Task: estimate the r²SCAN result for K2MgRuH6 in #164.
Answer: phonon cutoff frequency 1724 cm-1, phonon band center 675 cm-1, Debye temperature ΘD based on the mean phonon frequency ⟨ω⟩ 1294 K, width of the widest forbidden frequency range between phonon bands 408 cm-1, vibrational energy at 0 K 125.5 meV atom⁻¹ and cV(298 K) 0.643 J g⁻¹ K⁻¹

Task: estimate the r2SCAN + spin-orbit coupling result for mobile holes (h⁺) in BaZnOSe in #63.
Answer: Seebeck coefficient at 600 K and a carrier concentration of 1e+18 cm⁻³ 569 μV K⁻¹, Seebeck coefficient at 600 K and a carrier concentration of 1e+19 cm⁻³ 372 μV K⁻¹, Seebeck coefficient at 600 K and a carrier concentration of 1e+20 cm⁻³ 188 μV K⁻¹ and Seebeck coefficient at 600 K and a carrier concentration of 1e+21 cm⁻³ 65 μV K⁻¹

Q: What does r2SCAN+rVV10 give for Cs3Sr2PaS6 in #12?
A: The lattice vibrational free energy at 50 K is 26 meV atom⁻¹, the lattice vibrational free energy at 100 K is 20 meV atom⁻¹, the lattice vibrational free energy at 200 K is -3 meV atom⁻¹, the lattice vibrational free energy at 298 K is -38 meV atom⁻¹, the lattice vibrational free energy at 600 K is -189 meV atom⁻¹ and the lattice vibrational free energy at 1000 K is -448 meV atom⁻¹.

Q: What does r2SCAN+rVV10 give for La3BiS6 in #148 (for T = 600 K)?
A: The a-axis κph within one 100 nm crystallite is 1.1 W m⁻¹ K⁻¹, the lattice thermal conductivity κL of an individual 100 nm crystallite along the b axis is 1.1 W m⁻¹ K⁻¹ and the intragrain lattice thermal conductivity along c for a grain size of 100 nm is 0.96 W m⁻¹ K⁻¹.

Task: estimate the r²SCAN result for paramelaconite (Cu4O3).
Answer: average on-site force constant of Cu 199 N/m and average on-site force constant of O 238 N/m

Task: estimate the r²SCAN result for Sr3ZnPtO6 in #167.
Answer: S11 + S12 at 0 K 4.17 1/TPa, elastic compliance S13 at 0 K -1.16 1/TPa and elastic compliance S33 at 0 K 4.79 1/TPa

Q: What does r2SCAN+rVV10 and r2SCAN give for Ba2ZnAs2 in Ibam?
A: The most intense Raman peak is 117 cm-1, the area percentage of the strongest Raman peak is 45, the scattering efficiency of the strongest Raman line is 1600 ×10⁻⁹ per cm per sr, the sum of the scattering efficiencies of all Raman lines is 3700 ×10⁻⁹ per cm per sr and the mean optical dielectric constant is 9.04.

Q: What does r²SCAN give for BaMgF4 in #36?
A: The u_rms(Ba) along a at 298 K is 0.078 Å, the b-axis RMS displacement of Ba at 298 K is 0.131 Å, the Ba c-axis RMS displacement at 298 K is 0.106 Å, the u_rms(Mg) along a at 298 K is 0.088 Å, the b-axis RMS displacement of Mg at 298 K is 0.086 Å and the Mg c-axis RMS displacement at 298 K is 0.081 Å.

Q: What does r²SCAN give for monoclinic Cu2SiS3?
A: The phonon cutoff frequency is 578 cm-1, the frequency of the highest longitudinal optical (LO) mode at the Γ point is 578 cm-1, the phonon band center is 241 cm-1, the Debye temperature ΘD based on the mean phonon frequency ⟨ω⟩ is 463 K, the width of the widest forbidden frequency range between phonon bands is 59 cm-1 and the vibrational energy at 0 K is 44.9 meV atom⁻¹.

Task: estimate the r²SCAN result for Cu2InAlSeS3 in #1.
Answer: maximum TSM electromechanical coupling k² 1.3 %, maximum e31,f of a clamped film 0.22 C/m² and maximum thin-film energy harvesting figure of merit 0.5 GPa

Task: estimate the HSE06 + spin-orbit coupling result for holes in YMoN3 in Ama2.
Answer: maximum S²σ/τ at room temperature 31 ×10¹⁰ W/(m K² s), maximum S²σ/τ at 600 K 50 ×10¹⁰ W/(m K² s) and maximum S²σ/τ at 900 K 56 ×10¹⁰ W/(m K² s)

Q: What does r²SCAN give for Rb2Zn3O4 in #15?
A: The electronic contribution to the dielectric constant is 3.59, the ionic dielectric constant is 5.95, the refr. index is 1.90, the birefringence is 0.040, the normal-incidence reflectivity from ε∞ is 0.096 and the αe is 15.4 Å³ per formula unit.